First-principles data

When the KF (100) (Fm-3m)/ZrO2 (100) (Pca21) interface is calculated with r²SCAN+rVV10 with HSE06 band edges, the ΔEv (film relative to the substrate) is -1.91 eV and the ΔEc (film relative to the substrate) is 0.993 eV.

When the In2AsP (110)/PtSi interface is calculated with r²SCAN with HSE06 band edges (remark: this method failed a lab check: a barrier's change between two contacts on one III–V crystal; this method failed a lab check: a barrier's change between two nitrides or other such compounds on Si or Ge), the φBn is -0.170 eV and the φBp is 0.921 eV.

We ran r²SCAN+rVV10 with HSE06 band edges on the Au (110) (Fm-3m)/BAs (110) (F-43m) interface (remark: this method failed a lab check: a barrier's change between two metals on one substrate) and found that its φBn is 1.37 eV and its φBp is 0.380 eV.

We ran a dielectric-dependent hybrid+SOC on the PbSnO3/KTaO3 heterojunction grown on KNb0.5Sb0.5O3(001) (remark: this method failed a lab check: barrier for electrons) and found that its ΔEc (second layer relative to the first layer) is -0.0250 eV.

We ran r²SCAN+rVV10 with HSE06 band edges on the Mg2Ge (110) (Fm-3m)/SiC2N4 (110) (Pn-3m) interface, coincidence cell 2 and found that its ΔEv (film relative to the substrate) is 2.92 eV and its ΔEc (film relative to the substrate) is -2.22 eV.

When the Pt3Hf/a-ZrO2 interface is calculated with r²SCAN (remark: a learned potential made the glass), the separated-electrode WF is 4.46 eV and the ideal work of separation with unrelaxed surfaces is 2.14 J/m^2.

When the Pd3Te2 (010) (Cmcm)/ZnS (110) (F-43m) interface is calculated with r²SCAN+rVV10 (remark: this method failed a lab check: work of separation), the work of separation (WoS) is 0.691 J/m^2.

When P4/mmm MnIr(112) on Fm-3m BaO(100) is calculated with r²SCAN+rVV10, the minimum interfacial distance is 1.99 angstrom and the interfacial dipole energy is 3.07 eV.

When the AlGaN (Al fraction 0.25)/AlN heterojunction grown on AlN(0001) is calculated with HSE06+SOC, the ΔEc (second layer relative to the first layer) is 1.14 eV, the theoretical band gap of the first layer is 3.86 eV and the theoretical band gap of the second layer is 5.64 eV.

When the TaAs2 (100) (C2/m)/B6As (10-11) (R-3m) interface is calculated with r²SCAN+rVV10, the minimum interfacial distance is 2.03 angstrom and the interfacial dipole energy is -0.0574 eV.

We ran r²SCAN+rVV10 with HSE06 band edges on the BaO (100) (Fm-3m)/Bi2TeO5 (100) (Aem2) interface and found that its ΔEv (film relative to the substrate) is 0.427 eV and its ΔEc (film relative to the substrate) is 0.567 eV.

We ran r²SCAN+rVV10 on Fm-3m RbF(100) on R-3m Ba3Nb2O8(01-12) and found that its work of separation (WoS) is 0.415 J/m^2, its minimum interfacial distance is 2.56 angstrom and its interfacial dipole energy is -0.678 eV.

When the InGaSb (In fraction 0.1875)/AlGaSb (Al fraction 0.8125) heterojunction grown on GaSb(001) is calculated with HSE06+SOC, the ΔEc (second layer relative to the first layer) is 0.521 eV, the ΔEv (first layer relative to the second layer) is 0.425 eV, the theoretical band gap of the first layer is 0.425 eV and the theoretical band gap of the second layer is 1.37 eV.

When Pm-3m YZn(110) on P63mc AlN(11-20) is calculated with r²SCAN+rVV10 with HSE06 band edges (remark: this method failed a lab check: a barrier's change between two metals on one substrate), the φBn is 2.74 eV and the φBp is 2.90 eV.

We ran r²SCAN+rVV10 on Fm-3m BaF2(110) on R-3c LaAlO3(11-20) and found that its work of separation (WoS) is 0.891 J/m^2, its minimum interfacial distance is 1.89 angstrom and its interfacial dipole energy is -2.61 eV.

We ran r²SCAN+rVV10 on monolayer PtSe2 on Pt(110) and found that its work of separation without relaxation is 1.77 J/m^2, its interface distance d is 2.17 angstrom, its contact work function is 5.39 eV and its sheet-induced vacuum level shift is -0.294 eV.

We ran r²SCAN with HSE06 band edges on the InGaP2 (110)/Re interface (remark: this method failed a lab check: a barrier's change between two contacts on one III–V crystal; this method failed a lab check: a barrier's change between two nitrides or other such compounds on Si or Ge) and found that its φBn is 0.400 eV and its φBp is 1.33 eV.

We ran r²SCAN+rVV10 on Im-3m Ta(100) on Fm-3m CdF2(111), fit 3 and found that its minimum interfacial distance is 2.13 angstrom and its interfacial dipole energy is -0.500 eV.

When the TbMg (110) (Pm-3m)/Lu2Si2O7 (110) (C2/m) interface is calculated with r²SCAN+rVV10 with HSE06 band edges (remark: this method failed a lab check: a barrier's change between two metals on one substrate; 4f levels left out), the φBn is 1.41 eV and the φBp is 5.32 eV.

When Pt(001) on Sr-ended SrZrO3(101) (orthorhombic perovskite structure) is calculated with r²SCAN+rVV10 with HSE06 band edges, the φBn is 2.33 eV.

We ran r²SCAN+rVV10 with HSE06 band edges on Fm-3m LiF(100) on Cmcm Sr2Ta2O7(010) and found that its ΔEv (film relative to the substrate) is -2.31 eV and its ΔEc (film relative to the substrate) is 5.18 eV.

We ran r²SCAN on Zn4SiP4 (P-4m2) and found that its bulk elastic modulus is 84 GPa.

When the BeTe (001)/NiAs interface is calculated with r²SCAN with HSE06 band edges (remark: this method failed a lab check: a barrier's change between two contacts on one III–V crystal; this method failed a lab check: a barrier's change between two nitrides or other such compounds on Si or Ge), the φBn is 1.95 eV and the φBp is 0.457 eV.

When the interface of GaSb with InAs is measured, the conduction band offset is 0.92 eV (in size) and the valence band offset is 0.52 eV (in size). When the InAs/GaSb heterojunction grown on AlSb(001) is calculated with HSE06+SOC, the ΔEc (second layer relative to the first layer) is 0.812 eV, the ΔEv (first layer relative to the second layer) is -0.521 eV, the theoretical band gap of the first layer is 0.175 eV and the theoretical band gap of the second layer is 0.466 eV.

When Al2 Sc1 Zr5 (P4/mmm) is calculated with r²SCAN (remark: the magnetic order is undecided), the maximum on-site magnetic moment is 0.18 μ_B, the saturation magnetization is 0.04 T and the magnitude of the spin polarisation of the Fermi-level density of states is 9 %.

When 1L-MoS2/1L-phosphorene is calculated with r²SCAN+rVV10, the adhesion energy is 19.1 meV/Å², the interlayer separation is 3.40 angstrom and the interface dipole potential step is 0.0236 eV.

In the lab, Ni on HfO2 shows a Schottky barrier for electrons of 3.4 eV (ALD film on (100) Si, internal photoemission). When a film of Ni (001) on polar orthorhombic hafnia-type HfO2 (100) is calculated with r²SCAN+rVV10 with HSE06 band edges, the φBn is 2.07 eV.

When Cmcm NbB(010) on Fm-3m MgO(100) is calculated with r²SCAN+rVV10 (remark: this method failed a lab check: work of separation), the work of separation (WoS) is 1.03 J/m^2.

When the NbN (10-10) (P-6m2)/TbHg (110) (Pm-3m) interface is calculated with r²SCAN+rVV10, the work of separation (WoS) is 2.52 J/m^2, the minimum interfacial distance is 2.24 angstrom and the Φ(film) − Φ(substrate) is 1.77 eV.

We ran r²SCAN+rVV10 with HSE06 band edges on the Bi2O2S (021) (Pnnm)/MgTe (10-10) (P63mc) interface and found that its ΔEv (film relative to the substrate) is -0.229 eV and its ΔEc (film relative to the substrate) is -2.01 eV.

We ran r²SCAN+rVV10 on Fm-3m TaC(100) on Fm-3m Pb(100) and found that its work of separation (WoS) is 1.05 J/m^2, its minimum interfacial distance is 2.83 angstrom and its Φ(film) − Φ(substrate) is -0.208 eV.

When AlFe on amorphous HfO2 is calculated with r²SCAN with HSE06 band edges (remark: a learned potential made the glass; doubtful), the φBp is 4.36 eV.